First-principles data

[ωB97X-D3(BJ)] exchange reaction CoCl2(g) + AlI3(g) → CoClI(g) + AlClI2(g): internuclear separation of the reacting Co–Cl bond in the first reactant = 2.09 Å, Mayer bond index for the Co-Cl bond that reacts in the first reactant = 1.13, atomic charge of Co in the first reactant from Hirshfeld population analysis = 0.44 e, length of the aluminum–iodine bond that reacts in the second reactant = 2.43 Å, Mayer bond order (MBO) of the reactive Al–I bond in the second reactant = 1.29, Hirshfeld (stockholder) charge of aluminum in the second reactant = 0.35 e
[B3LYP-D4/C-PCM] TS2 for Si–Ge bond cleavage in SiH(GeH3)(OH)-GeH3 (SiGe cluster model) by aqueous NH2O⁻, 3 further explicit waters, etchant at 1 mol/L, associative path; at this point: Si-Ge breaks: Si–Ge(leaving group) distance = 3.098 Å, unsigned wavenumber of the imaginary mode = 55 cm⁻¹
[B3LYP-D4/C-PCM with no outer waters] [Zr(C6H4NO2)(OH)3(H2O)] in aqueous solution, distorted octahedral, singlet, ligand bound by 1 carboxyl O and 1 ring N; ligand, in any protonation state: picolinate: length of the O–H bond to the most positive H atom = 0.971 Å, zero-point energy (ZPE) = 401.5 kJ/mol, CN of Zr = 6
[DD-PBE0 on HSE06 geometries] HfZrO4 (Pc, #7), defect pair of a substitutional W impurity at the Hf site and a substitutional Al impurity at the Hf site (WHf–AlHf), polar orthorhombic phase, Hf and Zr in alternate (001) planes, charge -2, spin 3/2, about C1 symmetry, nucleus: O with 1 Zr at 2.11 Å, 1 W at 2.13 Å and 1 Hf at 2.14 Å, 2.13 Å from the atom with the most spin: ¹⁷O hyperfine coupling (Axx + Ayy + Azz)/3 = 1.72 MHz, ¹⁷O anisotropic HFCC A_aniso (A∥ = A_iso + 2A_aniso) = 1.62 MHz, N↑ − N↓ in the atom's Voronoi cell = 0.096 electrons